Simulation summary

TaNb₃Ni₈Cu₄ (space group #42), under an applied pressure of 2.5 GPa by r2SCAN meta-GGA → longest distance from Ni to its first shell of neighbours 2.634 Å, change in volume -1.126 %
TaVNi₆ (space group #25) by r2SCAN meta-GGA → longest distance from Ni to its first shell of neighbours 2.665 Å
Co₂Pt₂Ni (space group #44) by DFT (PBEsol) → longest distance from Ni to its first shell of neighbours 2.942 Å
Ni₃Al₅ (space group #12), -1.5% (001) biaxial strain by r2SCAN meta-GGA → longest distance from Ni to its first shell of neighbours 2.829 Å, strain normal to the (001) plane 1.380 %
Fe3Ir2PdNi6 (space group Pmm2) by DFT (PBEsol) → longest distance from Ni to its first shell of neighbours 2.629 Å
RhCo₃Ni₂ (space group #38), -1.2% (001) biaxial strain by DFT (PBEsol) → longest distance from Ni to its first shell of neighbours 2.618 Å, strain normal to the (001) plane 1.046 %
Ni₃AgSn₂Sb (space group #8), under an applied pressure of 16 GPa by r2SCAN meta-GGA → longest distance from Ni to its first shell of neighbours 2.719 Å, change in volume -10.51 %
TaNi₃ (space group #59), +1% axial strain in the [100] direction by r2SCAN meta-GGA → longest distance from Ni to its first shell of neighbours 2.666 Å, mean transverse strain -0.267 %
CoNi₅ (space group #12), -1% (001) biaxial strain by DFT (PBEsol) → longest distance from Ni to its first shell of neighbours 2.454 Å, strain normal to the (001) plane 0.585 %
MnNi5Cu6 (space group Immm), at 6 GPa by r2SCAN meta-GGA → longest distance from Ni to its first shell of neighbours 2.525 Å, change in volume -3.071 %
Ni₃B₂ (space group #71) by r2SCAN meta-GGA → longest distance from Ni to its first shell of neighbours 2.765 Å
Ti₃Co₂Ni (space group #15), -1.5% axial strain in the [001] direction by r2SCAN meta-GGA → longest distance from Ni to its first shell of neighbours 2.955 Å, mean transverse strain 0.511 %
W₂Ru₃Ni (space group #8), +1.2% (100) biaxial strain by r2SCAN meta-GGA → longest distance from Ni to its first shell of neighbours 2.762 Å, strain normal to the (100) plane -1.111 %
Co₂PtNi (space group #38), -1.5% (100) biaxial strain by DFT (PBEsol) → longest distance from Ni to its first shell of neighbours 2.605 Å
CoPtNi₆Si₈ (space group #6), -3% (001) biaxial strain by r2SCAN meta-GGA → longest distance from Ni to its first shell of neighbours 2.810 Å, strain normal to the (001) plane 3.381 %
PtGe₃Ni₂Si₃ (space group #38), under an applied pressure of 8 GPa by r2SCAN meta-GGA → longest distance from Ni to its first shell of neighbours 2.753 Å, change in volume -6.766 %